Simulation summary

1. bare W(110) versus amorphous Si3N4 with 4.3 NH2 and 4.3 NH per nm², initial uptake of MoCl5 after the inhibitor iodoethane (100 Pa; a layer with a one-molecule gap in each cell wherever it stays), P_prec = 10 Pa: transition-state theory on rev-vdW-DF2//r2SCAN+rVV10 (no better than guessing on published processes) (remark: this method missed its lab check on sticking probabilities; first steps on ideal surfaces, not a film's selectivity; one patch of a glass that a learned potential made; the slab has a lower form; this approach missed its lab check on selectivity; uptake on Si3N4 may be too high; uptake on W(110) may be too high) lg of the substrate-to-substrate uptake rate ratio, W(110) divided by Si3N4, T = 250 °C 0.0, lg of the substrate-to-substrate uptake rate ratio, W(110) divided by Si3N4, T = 400 °C 0.5